At the CCSD(T)//ωB97X-D3(BJ) level, the electron-induced cleavage of a free InH(NH₂)₂ molecule into neutral InH(NH₂), the NH₂⁺ fragment ion and 2 outgoing electrons (remark: not checked against measurements) shows a thermochemical threshold energy at 0 K of 14.33 eV.
According to GGA-PBEsol, ZrO₂ (Pca2₁) doped with Ce at 12.5% of the cation sublattice ((111) film, 0% biaxial strain, one Zr₂₈Ce₄O₆₄ SQS) (remark: not checked against measurements) has a calculated band gap (counting any defect levels) of 2.02 eV.
According to r²SCAN, a Ga atom (bonded to 4 O at 1.84 to 1.87 Å) in amorphous In-Ga-Zn-O (In:Ga:Zn = 3:1:2) (sample 6, generated by quenching, no defect introduced) (remark: such values missed their lab check; a learned potential made the glass) has a quadrupole coupling C_Q of ⁷¹Ga of 8.6 MHz and a field-gradient asymmetry η of 0.85.
According to PBEsol on HSE06 geometries, interstitial W (Wᵢ) in alpha-aluminum(III) oxide (space group R-3c) (charge +1, spin 1/2, about Ci symmetry, nucleus: Al with 6 O at 1.83 to 2.01 Å, 2.86 Å from the atom with the most spin, mean of 2 alike) (remark: the sign means little, as η is near 1) has a quadrupole coupling eQVzz/h of ²⁷Al of -2.85 MHz.